Calculated properties

Q: What does DFT-r2SCAN give for Ba2Au2In (space group P4/mbm)?
A: The reflectivity (450 nm) is 43 %, the reflectivity (550 nm) is 45 %, the reflectivity (633 nm) is 45 % and the reflectivity (650 nm) is 48 %.

Task: estimate the DFT-HSE06 result for GdYAg2Se4 (space group Cmm2).
Answer: theoretical minimum direct band gap 1.83 eV